At the r2SCAN meta-GGA level, ordered W₀.₄Mo₀.₆ (C2/m) (+2% uniaxial strain along [001]) shows a longest Mo bond length in the first coordination shell of 2.796 Å and a mean lateral strain ε_lat of -0.618 %.

At the DFT (PBEsol) level, ordered W₀.₆Mo₀.₄Si₂ (Fmmm) shows a longest Mo bond length in the first coordination shell of 2.620 Å.

According to DFT (PBE), HfMoWTiO₈ (Pmmm) (+2% biaxial strain in the (100) plane) has a longest Mo bond length in the first coordination shell of 2.106 Å and an out-of-plane strain ε⊥ for the (100) orientation of -1.899 %.

At the r2SCAN+D3(BJ) level, ordered MoSe₀.₇₅S₁.₂₅ (Cm) (-2.4% biaxial strain in the (100) plane) shows a longest Mo bond length in the first coordination shell of 2.515 Å and an out-of-plane strain ε⊥ for the (100) orientation of 1.023 %.

At the rev-vdW-DF2 level, ordered MoSe₀.₂₅Te₁.₇₅ (Pm) (-1.5% biaxial strain in the (001) plane) shows a longest Mo bond length in the first coordination shell of 2.729 Å and an out-of-plane strain ε⊥ for the (001) orientation of 0.805 %.

According to DFT (PBE), W₂MoO₉ (Cmmm) (+0.5% biaxial strain in the (001) plane) has a longest Mo bond length in the first coordination shell of 1.920 Å and an out-of-plane strain ε⊥ for the (001) orientation of -0.059 %.

At the r2SCAN meta-GGA level, ZrTiMo2Si4 (Pmm2) (+1% uniaxial strain along [001]) shows a longest Mo bond length in the first coordination shell of 2.593 Å and a mean lateral strain ε_lat of -0.267 %.

According to DFT-LDA, WMoIrAg (Pmm2) (-1.6% uniaxial strain along [100]) has a longest Mo bond length in the first coordination shell of 2.818 Å and a mean lateral strain ε_lat of 0.421 %.

According to DFT (PBEsol), ordered Mo₀.₅W₀.₅O₃ (Amm2) (-1.6% biaxial strain in the (001) plane) has a longest Mo bond length in the first coordination shell of 1.865 Å and an out-of-plane strain ε⊥ for the (001) orientation of 1.689 %.

At the PBE+D3(BJ) level, Mo₃ReS₈ (Pm) (-0.8% biaxial strain in the (001) plane) shows a longest Mo bond length in the first coordination shell of 2.436 Å and an out-of-plane strain ε⊥ for the (001) orientation of 0.554 %.

At the DFT (PBE) level, W₅Mo (Cmmm) (-3% uniaxial strain along [100]) shows a longest Mo bond length in the first coordination shell of 2.747 Å and a mean lateral strain ε_lat of 0.872 %.

At the DFT (PBE) level, molybdenum sesquisulfide (P2₁/m) (-2.4% biaxial strain in the (100) plane) shows a longest Mo bond length in the first coordination shell of 2.843 Å and an out-of-plane strain ε⊥ for the (100) orientation of 1.679 %.

At the DFT (PBE) level, ordered W₀.₅Mo₀.₅ (Cmme) (+2% biaxial strain in the (010) plane) shows a longest Mo bond length in the first coordination shell of 2.802 Å and an out-of-plane strain ε⊥ for the (010) orientation of -1.754 %.

At the DFT (PBEsol) level, ZrMoN₂ (C2/m) (-1.6% biaxial strain in the (001) plane) shows a longest Mo bond length in the first coordination shell of 2.325 Å and an out-of-plane strain ε⊥ for the (001) orientation of 1.036 %.

At the DFT (PBEsol) level, Ta₅MoC₆ (C2/m) (at 5 GPa) shows a longest Mo bond length in the first coordination shell of 2.203 Å and a volume strain εV of -1.400 %.

At the r2SCAN meta-GGA level, TaWMo2 (P2/m) (-1% biaxial strain in the (001) plane) shows a longest Mo bond length in the first coordination shell of 2.803 Å and an out-of-plane strain ε⊥ for the (001) orientation of 0.936 %.

According to r2SCAN meta-GGA, ordered W₀.₅Mo₀.₅N (Imm2) (+1% uniaxial strain along [100]) has a longest Mo bond length in the first coordination shell of 2.216 Å and a mean lateral strain ε_lat of -0.229 %.

According to r2SCAN meta-GGA, ordered W₀.₂₅Mo₀.₇₅N (C2/m) (-1.2% biaxial strain in the (100) plane) has a longest Mo bond length in the first coordination shell of 2.203 Å and an out-of-plane strain ε⊥ for the (100) orientation of 0.750 %.

At the DFT-LDA level, manganese molybdate (Cmmm) (+1% biaxial strain in the (010) plane) shows a longest Mo bond length in the first coordination shell of 1.980 Å and an out-of-plane strain ε⊥ for the (010) orientation of -0.399 %.

At the DFT (PBE) level, TiMo (Cmmm) (-1.6% uniaxial strain along [010]) shows a longest Mo bond length in the first coordination shell of 3.193 Å and a mean lateral strain ε_lat of 0.614 %.

At the DFT (PBEsol) level, W₄Mo₃ (Fmmm) shows a longest Mo bond length in the first coordination shell of 2.728 Å.

At the DFT (PBEsol) level, MoGe2 (Pnma) (+3% biaxial strain in the (001) plane) shows a longest Mo bond length in the first coordination shell of 2.827 Å and an out-of-plane strain ε⊥ for the (001) orientation of -1.500 %.

According to DFT (PBEsol), WMo₆ (Fmmm) (+2.25% biaxial strain in the (001) plane) has a longest Mo bond length in the first coordination shell of 2.775 Å and an out-of-plane strain ε⊥ for the (001) orientation of -1.974 %.

At the DFT (PBE) level, MoTaAs₃ (C2/m) (-0.5% uniaxial strain along [100]) shows a longest Mo bond length in the first coordination shell of 2.627 Å and a mean lateral strain ε_lat of 0.154 %.

According to DFT (PBEsol), WMoGe2Si2 (C2/m) (-0.75% biaxial strain in the (010) plane) has a longest Mo bond length in the first coordination shell of 2.658 Å and an out-of-plane strain ε⊥ for the (010) orientation of 0.417 %.

According to DFT (PBE), HfMoTiN₃ (Imm2) (+2% biaxial strain in the (001) plane) has a longest Mo bond length in the first coordination shell of 2.307 Å and an out-of-plane strain ε⊥ for the (001) orientation of -1.794 %.

At the PBE+D3(BJ) level, ordered W₀.₅Mo₀.₅Te₂ (P2₁/m) (-1.6% biaxial strain in the (001) plane) shows a longest Mo bond length in the first coordination shell of 2.826 Å and an out-of-plane strain ε⊥ for the (001) orientation of 2.787 %.

According to DFT (PBE), WMo₂ (Fmmm) (-1% biaxial strain in the (100) plane) has a longest Mo bond length in the first coordination shell of 2.739 Å and an out-of-plane strain ε⊥ for the (100) orientation of 0.741 %.

At the DFT-LDA level, Hf₃MoN₄ (Pmn2₁) shows a longest Mo bond length in the first coordination shell of 2.255 Å.

At the r2SCAN+rVV10 level, ordered MoS₀.₇₅Te₁.₂₅ (Cm) (-0.75% uniaxial strain along [100]) shows a longest Mo bond length in the first coordination shell of 2.738 Å and a mean lateral strain ε_lat of 0.065 %.

At the PBE+D3(BJ) level, W₂Mo₂S₅Te₃ (Cm) (+1.5% biaxial strain in the (010) plane) shows a longest Mo bond length in the first coordination shell of 2.735 Å and an out-of-plane strain ε⊥ for the (010) orientation of -0.342 %.

According to PBE+D3(BJ), ZrMo₃Se₃Te₅ (Pm) (+2.25% biaxial strain in the (001) plane) has a longest Mo bond length in the first coordination shell of 2.996 Å and an out-of-plane strain ε⊥ for the (001) orientation of -2.405 %.